First-principles data

Compound  Symmetry  Functional  Result
Pt₉InSb₂  P4/mmm  r²SCAN  resistivity × MFP, worst axis 41.7 ×10⁻¹⁶ Ω m²
VRh₂Ir₈  C2/m  r²SCAN  Vzz(V) 0.39 ×10²¹ V/m²; EFG asymmetry (V) 0.12; V quadrupolar coupling magnitude 0.495 MHz; highest ν_NQR(V) 0.106 MHz; Vzz(Rh) 0.92 ×10²¹ V/m²; EFG asymmetry (Rh) 0.74
Sc4PdGa2Al  R-3m  r²SCAN  plasma frequency 3.37 eV; Fermi velocity vF (rms) 3.99 ×10⁵ m/s; ρ0 × λ 18.5 ×10⁻¹⁶ Ω m²; ħω_p,min 3.28 eV; maximum plasma energy ħω_p 3.42 eV; ρ0λ along the best axis 18.0 ×10⁻¹⁶ Ω m²
MgAg₃Zn₈  P3m1  r²SCAN  real part ε1 of the complex permittivity for 633 nm light -10; ε2 at 633 nm 33
TiTa₄Ir₅  P4/mmm  r²SCAN  nearest-neighbour Ti–Ir distance 2.65 Å; nearest-neighbour Ta–Ir distance 2.79 Å
NiAl₂O₄  Cm  r²SCAN+U  density of states effective mass for electrons 7.1 m₀; effective density of states for electrons at T = 300 K 4.8e+20 cm⁻³; energy offset of the next same-spin conduction band 0.06 eV; hole effective mass mp* 34 m₀; density-of-states mass md* for holes 11 m₀; valence band effective density of states Nv at 300 K 9.2e+20 cm⁻³
NbV₂Se₂S₄  P3m1  r²SCAN+rVV10  occupied S 3p band center relative to the Fermi level -3.38 eV
Ni15GaGe4  P4/mmm  r²SCAN  3d-projected electron count per Ni site in the occupied bands 8.9; occupied Ni 3d band center relative to the Fermi level -2.01 eV; 4s-projected electron count per Ga site in the occupied bands 1.3; occupied Ga 4s band center relative to the Fermi level -7.42 eV; 4p-projected electron count per Ga site in the occupied bands 2.5; occupied Ga 4p band center relative to the Fermi level -4.38 eV
CaTiIr₂  P4/mmm  r²SCAN  3d-projected electron count per Ti site in the occupied bands 2.8; occupied Ti 3d band center relative to the Fermi level -3.09 eV; 5d-projected electron count per Ir site in the occupied bands 8.2; occupied Ir 5d band center relative to the Fermi level -2.75 eV
Li2UZr2Se6  C2/m  r²SCAN  mean atoms-in-molecules (AIM) charge on Li 0.91 e; mean atoms-in-molecules (AIM) charge on U 1.83 e; mean atoms-in-molecules (AIM) charge on Zr 1.91 e; mean atoms-in-molecules (AIM) charge on Se -1.25 e
RbAu₃Tl₄  P4/mmm  r²SCAN  E_form -0.15 eV/atom
C₁₂H₉Cl₅FeN₃P₃  P2₁/m  r²SCAN+rVV10  magnetization M 0.00 μ_B/atom
SrNbH₅  Pnnm  r²SCAN  4d-projected electron count per Nb site in the occupied bands 4.4; niobium 4d band centre (filled states only, valence band top at zero) -3.38 eV; 1s-projected electron count per H site in the occupied bands 1.3; hydrogen 1s band centre (filled states only, valence band top at zero) -4.92 eV
HoI₂Cl  C2/m  r²SCAN+rVV10  electron effective mass m* 1.40 m₀
Ag₂PbBiF₈  P-1  r²SCAN  4d-projected electron count per Ag site in the occupied bands 9.6; occupied Ag 4d band center relative to the Fermi level -1.88 eV; 6s-projected electron count per Pb site in the occupied bands 1.9; occupied Pb 6s band center relative to the Fermi level -5.07 eV; 6p-projected electron count per Pb site in the occupied bands 0.7; occupied Pb 6p band center relative to the Fermi level -4.25 eV
KBiSe2  R-3m  r²SCAN+rVV10  mean atoms-in-molecules (AIM) charge on K 0.79 e; mean atoms-in-molecules (AIM) charge on Bi 1.20 e; mean atoms-in-molecules (AIM) charge on Se -0.99 e